Simulation summary

r2SCAN run on La2MgIr3Si4 [P-4m2, tetragonal] finished: formation enthalpy = -0.9 eV atom⁻¹
r2SCAN+rVV10 run on Fr3InP2 [Ibam, orthorhombic] finished: formation enthalpy = -0.5 eV atom⁻¹
r2SCAN+rVV10 run on C8H7BrN4 [Pca21, orthorhombic] finished: formation enthalpy = 0.1 eV atom⁻¹
r2SCAN run on Ba5Sn2 [Ibam, orthorhombic] finished: formation enthalpy = -0.6 eV atom⁻¹
r2SCAN+U run on CeEu2TaO6 [P21/c, monoclinic] finished: formation enthalpy = -3.5 eV atom⁻¹
r2SCAN+rVV10 run on C18H12CuKN2O2 [P-1] finished: formation enthalpy = -0.1 eV atom⁻¹
r2SCAN run on La2NbO5 [Pnma, orthorhombic] finished: formation enthalpy = -3.4 eV atom⁻¹
r2SCAN run on Ca2ZnAl7 [P-4m2] finished: formation enthalpy = -0.2 eV atom⁻¹
r2SCAN run on LiAuP2 [Cc] finished: formation enthalpy = -0.4 eV atom⁻¹
r2SCAN+U+rVV10 run on CrNpCl6 [C2/m, monoclinic] finished: formation enthalpy = -1.8 eV atom⁻¹
r2SCAN run on Sr2Ni2Sn2N [C2/m, monoclinic] finished: formation enthalpy = -0.6 eV atom⁻¹
r2SCAN+rVV10 run on BaSrCuAl [R3m, rhombohedral] finished: formation enthalpy = -0.1 eV atom⁻¹